* scission of a ring bond in cyclo[CCHCH(O)CHCHCH]*, yielding CHCCHCHCHCHO*, on Ru(0001): harmonic transition-state theory on r2SCAN+rVV10//rev-vdW-DF2 (remark: the same calculation in rev-vdW-DF2 missed its lab check on barriers) log10 k_fwd (s⁻¹) at 200 °C 4.9, log10 k_fwd (s⁻¹) at 300 °C 6.4, log10 k_fwd (s⁻¹) at 400 °C 7.6, log10 kr (s⁻¹) for the reverse reaction at 300 °C -1.9
* beryllium–technetium neutral-atom pair in isolation, energies in the center-of-mass system, collision at zero impact parameter, lowest state found: scalar-relativistic ωB97M-V (remark: not checked against measurements) r_min(E = 1 eV) 1.584 Å, r_min(E = 3 eV) 1.448 Å, r_min(E = 10 eV) 1.223 Å, r_min(E = 30 eV) 0.999 Å, r_min(E = 100 eV) 0.757 Å, r_min(E = 300 eV) 0.543 Å
* diamond-cubic Ge (Fd-3m), Pt on Ge's site, net spin 1 μB at charge -1 and 0 μB at charge -2: DD-r2SCAN (remark: the spin is unsure; the carrier changes its orbital on the way; such barriers missed their lab check, and real ones can be far lower) classical electron-capture energy barrier from the crossing of the configuration-coordinate curves, initial charge -1 0.01 eV, Eb (Marcus), electron capture, q = -1 0.01 eV, non-radiative hole-capture barrier by Marcus theory, starting from charge state -2 0.92 eV
* Al(CH3)3 adsorbed on Mo(110) precovered with 7.1 CH3 per nm², 1.12 nm² cell: rev-vdW-DF2 maximum Al-C bond length within the adsorbate 1.98 Å
* substitutional C on the Si sublattice at the (211) twin boundary in C11b WSi₂, substitutional at the most compressed Si site, one solute per 0.85 nm²: r2SCAN (remark: not checked against measurements) ΔE_seg from a substitutional site in bulk WSi₂ (negative = attractive) -1.85 eV
* zinc blende SiGe, Hᵢ defect, an ordered alloy, charge 0, spin 1/2, about C3v symmetry, nucleus: Si with 4 Ge at 2.40 to 2.41 Å and 1 H at 2.54 Å, 5.92 Å from the atom with the most spin, mean of 3 alike: PBEsol on HSE06 geometries (remark: this charge is never the stable one; probably depends on the cell's size; sensitive to the k-mesh; the isotropic part lacks core polarization) isotropic hyperfine interaction with the ²⁹Si nucleus -1.05 MHz, axial component b of the ²⁹Si hyperfine tensor (A∥ = a + 2b) -2.00 MHz
* β-MoSi₂ (P6₂22, hexagonal), Bᵢ defect: DD-RSH-CAM (remark: an unsure finite-size correction; a lower state may be missing; a charge may not be stable; this method missed its lab check on levels) ZPL position for hole capture by a center of charge +2 0.20 eV, lattice reorganization energy λ (h⁺ capture, initial q = +2) 0.08 eV
* D022 Al3Ti (I4/mmm), r2SCAN structure: LAK + Boltzmann transport with a constant mean free path (remark: not checked against measurements) transverse orbital magnetoresistance Δρ/ρ at Bλ = 100 T nm (averaged over three axes) 0.54 %, transverse orbital magnetoresistance Δρ/ρ at Bλ = 1000 T nm (averaged over three axes) 22 %, orbital Δρ∥/ρ0 averaged over three axes at Bℓ = 100 T·nm 0.23 %, orbital Δρ∥/ρ0 averaged over three axes at Bℓ = 1000 T·nm 8.3 %
* Si(OSiH₃)₂(CH₃)–OSiH₃ + H₃O⁺(aq) (Si–O acid hydrolysis, low-k OSG cluster model), 3 additional explicit water molecules, 1 M etchant, associative mechanism: ωB97M-V/SMD//B3LYP-D4 (remark: this method missed its lab check; probably too high, as the hydronium must stay beside the bond) ΔE_elec of the reactant complex vs. separated reactants -32.4 kJ mol⁻¹, Eel(TS1) − Eel(separated reactants) for Si–O bond formation with H transfer 30.0 kJ mol⁻¹, electronic energy of INT (adduct) relative to infinitely separated reactants 18.1 kJ mol⁻¹, Eel(TS2, Si–O cleavage) − Eel(separated reactants) 20.9 kJ mol⁻¹, E_elec(PC) rel. to isolated reactants -13.1 kJ mol⁻¹
* P21/c ZrO₂ with 12.5% of the cations replaced by La and 12.5% by Nb, relaxed lattice parameters and positions (zero stress), one Zr₂₄La₄Nb₄O₆₄ SQS, no configurational averaging: HSE06 on r2SCAN+rVV10 geometries (remark: not checked against measurements) calculated electronic band gap (counting any defect levels) 4.22 eV
* α-cristobalite SiO₂(101) surface with 4.9 single silanol groups per nm², band of the antisymmetric Mo-Cl stretch of Cl bonded to Mo (one mode per cell) at the reacting site after the step O-MoCl4* + H2O → O-MoCl3(OH)* + HCl (earlier: MoCl5 binds at O-H and loses Cl as HCl), cell area 1.6 nm²: rev-vdW-DF2 (remark: the product may have lower forms) avg. bond length (stretching bonds) 2.285 Å
* polar Pca2₁ orthorhombic HfO₂, (001)-oriented film, +3% biaxial strain: PBEsol (remark: not checked against measurements) unit-cell dimension a 5.385 Å, unit-cell edge b 5.168 Å, unit-cell parameter c 4.959 Å
* gaseous As(SiH3), name: (silyl)arsenic: ωB97M-V without VV10//ωB97X-D3(BJ) dipole moment 0.17 D
* CH₃C(CH₂)OH(ads) → CH₃C(CH)OH(ads) + H(ads) on RhAl(110) with mixed Al/Rh termination: optB88-vdW//rev-vdW-DF2 (remark: not checked against measurements) ΔE_rxn (species adsorbed separately) 0.04 eV
* amorphous 3:1:1 indium-gallium-zinc oxide, O atom (neighbours In at 2.03 Å (which has 4 O), In at 2.11 Å (6 O), In at 2.11 Å (6 O)), defect-free quenched configuration #3, spectral broadening 1 eV, measured ZnO peak used as the energy calibration standard: r2SCAN with half a core hole (remark: not checked against measurements; a learned potential made the glass) O K-edge XAS peak cross-section (1st of 4 peaks) 1.04 Mb, absolute height of the 2nd of 4 peaks in the oxygen K-edge absorption spectrum 0.67 Mb, absolute height of the 3rd of 4 oxygen K-edge absorption peaks 1.01 Mb, O K-edge NEXAFS peak height (absolute cross section, 4th of 4 peaks) 0.40 Mb
* ZrHfO₄ (Pc, monoclinic), Fe_Hf defect, ordered phase of the alloy, minimum-energy defect configuration at each q: DD-r2SCAN (remark: not checked against measurements) V_rel (q = -2, EF = VBM) 3.7 Å^3, trace of the relaxation volume tensor for q = -2, EF at the CBM -0.7 Å^3
* gas-phase dissociative ionization e⁻ + GaMeCl2 → GaCl2 + CH3⁺ + 2 e⁻: CCSD(T)//ωB97X-D3(BJ) (remark: not checked against measurements) thermodynamic threshold energy at 0 K 13.07 eV
* Cu_5 cluster on monolayer MoSe₂, not reacted with the substrate: r2SCAN+rVV10 (remark: this method missed its lab check) energy of the heaped or upright form less the flat-lying form 0.01 eV
* the gas-phase dissociation AlF3(OMe2) → AlF2(OMe2) + F: ωB97M-V//ωB97X-D3(BJ) (remark: not checked against measurements) 0 K bond dissociation energy 7.19 eV
* single Zn atom on freestanding monolayer h-BN with one N vacancy, at its adsorption site for approach from above: r2SCAN+rVV10 (remark: this method missed its lab check) z − z_mid, with z_mid the mid-plane of the sheet 2.44 Å
* Ge₄Se₃S (P1̄, triclinic), Zr_Ge defect, ordered alloy, Wyckoff site 2i with 1 S and 2 Se neighbors at an average distance of 2.53 Å, chemical potentials of the pure elements: rev-vdW-DF2 with HSE06 band edges (remark: a lower state may be missing; not checked against measurements) formation energy with the Fermi level at midgap -1.27 eV, most stable charge state with the Fermi level at midgap 1 e
* cubic BAs (F-43m), Sb on B's site, charge +2, no free-carrier scattering, 1e20 defects/cm³: HSE06 (partly with r2SCAN force constants) + T-matrix and Boltzmann transport (remark: the same calculation in r2SCAN missed its lab check on dopants that give free carriers; from a small supercell, whose images affect the defect strongly) relative lowering of the 300 K lattice thermal conductivity 91 %, defect contribution to the thermal resistivity at room temperature 6.0 m K/kW
* bare (010) surface of NiSi (space group Pnma, b < a and b < c), C atom (in CH3; bonded to 3 H, and to Si of the surface) of reacted Pt(MeCp)Me3 (split into C8H13Pt (on Si) and CH3 (on Si)), surface coverage 0.89 nm⁻²: PBEsol ΔSCF on r2SCAN+rVV10 geometries (remark: not checked against measurements; the thin slab distorts; the surface is metastable, as it has a lower form; other products may be lower) C 1s core-level shift with respect to C bound to 3 H and Pt in gaseous Pt(MeCp)Me3 after adding the adsorbate-free surface's work function -0.95 eV
* gas-phase reaction SiH3(OCH2CF3) → SiH2 + CF3CH2OH: PBE0-D3(BJ) (remark: not checked against measurements) 298 K reaction enthalpy 310.9 kJ mol⁻¹, reaction entropy at a temperature of 298 K and a pressure of 1 bar 160 J/(mol K)